{"formula": "amorphous SnO2 network", "case": "one Ar atom, at one cell's bottleneck, in a ring of 5 Sn and 5 O atoms, centred 1.63 Å from the nearest atom of the undisturbed glass, closest contact Ar to O 2.40 Å, at the transition state", "xc": "r2SCAN+rVV10", "remark": "a learned potential made the glass; bonds of the glass change", "guest harm. vib. freq. (highest, glass fixed) [cm-1]": 320, "2nd highest guest harmonic frequency in the frozen-host approximation [cm-1]": 170}
{"formula": "amorphous GeS2 network", "case": "one NH3 molecule, transition-state structure in one cell's limiting constriction, whose centre lies 2.23 Å from the nearest atom of the undistorted network, shortest contact 2.23 Å from guest N to host Ge", "xc": "r2SCAN+rVV10", "remark": "a learned potential made the glass; a lower path may be missing", "guest harm. vib. freq. (highest, glass fixed) [cm-1]": 3520, "2nd highest guest harmonic frequency in the frozen-host approximation [cm-1]": 3360, "3rd largest harmonic wavenumber of the guest species with the host immobilized [cm-1]": 3270, "4th highest harmonic frequency of the guest (host atoms fixed) [cm-1]": 1620, "5th highest harmonic frequency of the guest (host atoms fixed) [cm-1]": 1600, "6th highest harmonic frequency of the guest (host atoms fixed) [cm-1]": 1220}